Calculated properties

Crystal  Space group  System  Theory  Remark  Result
ScIn2CrO6  R3  -  hybrid DFT (HSE06)  -  electronic dielectric constant 4.34; index of refraction 2.08; n_max − n_min 0.052; optical reflectivity at photon energies below Eg 0.124; electronic polarizability 14.6 Å³ per formula unit
CuNbN2  R-3m  -  HSE06 + spin-orbit coupling  -  intrinsic Seebeck coefficient at 600 K 63 μV K⁻¹; intrinsic Seebeck coefficient at 900 K -7 μV K⁻¹
Ca2Ti3O8  No. 12  hole carriers  HSE06 + spin-orbit coupling  -  maximum PF/τ at 300 K 23 ×10¹⁰ W/(m K² s); maximum PF/τ at 600 K 34 ×10¹⁰ W/(m K² s); maximum PF/τ at 900 K 36 ×10¹⁰ W/(m K² s)
Mg30CdZnO32  No. 123  -  DFT (r2SCAN)  -  Mg-projected mean phonon frequency 345 1/cm; Cd-projected mean phonon frequency 170 1/cm; Zn-projected mean phonon frequency 191 1/cm; O-projected mean phonon frequency 441 1/cm
MnRh2S4  No. 227  -  DFT (r2SCAN)  -  ΔEf -0.77 eV atom⁻¹
ZnSnSbAs  No. 9  hole carriers  r2SCAN + spin-orbit coupling  The undoped crystal's own electrons and holes change the coefficient by 10 μV/K or more up to 10¹⁸ per cm³ at 300 K, up to 10¹⁹ at 600 K and up to 10¹⁹ at 900 K, and the second set's often at heavier doping and lower temperature too. Those values, of which some even have their sign reversed, hang on the gap, and on giving electrons and holes the same relaxation time. r2SCAN usually makes a gap too narrow. HSE06 gives these bands a gap of 0.45 eV  maximum PF/τ at 300 K 5.0 ×10¹⁰ W/(m K² s); maximum PF/τ at 600 K 19 ×10¹⁰ W/(m K² s); maximum PF/τ at 900 K 38 ×10¹⁰ W/(m K² s)
Mo3Se2S4  No. 187  -  r2SCAN+rVV10  -  NN Mo–S separation 2.41 angstrom; NN Mo–Se separation 2.51 angstrom
chalcopyrite MgGeSb2  -  -  r2SCAN and r2SCAN+rVV10  -  static dielectric constant ε0 14.4
Ru2ZrSi  Fm-3m  at 300 K  DFT (r2SCAN)  -  50% thermal conductivity accumulation frequency 134 1/cm; 90% thermal conductivity accumulation frequency 220 1/cm
stannite Cu2ZnGeTe4  -  hole carriers  HSE06 + spin-orbit coupling  -  peak relaxation-time-normalized power factor at 300 K with S at least 100 μV K⁻¹ in absolute value 4.3 ×10¹⁰ W/(m K² s); peak relaxation-time-normalized power factor at 600 K with S at least 100 μV K⁻¹ in absolute value 14 ×10¹⁰ W/(m K² s); peak relaxation-time-normalized power factor at 900 K with S at least 100 μV K⁻¹ in absolute value 31 ×10¹⁰ W/(m K² s)
NaGe3P3  No. 26  -  DFT (r2SCAN)  -  NN Ge–P separation 2.32 angstrom; NN Na–P separation 2.98 angstrom
NH4Co(HCO2)Cl2  No. 15  -  r2SCAN+U+rVV10  -  phonon free energy at 50 K 178 meV per atom; phonon free energy at 100 K 177 meV per atom; phonon free energy at 200 K 167 meV per atom; phonon free energy at 298 K 152 meV per atom; phonon free energy at 600 K 79 meV per atom; phonon free energy at 1000 K -58 meV per atom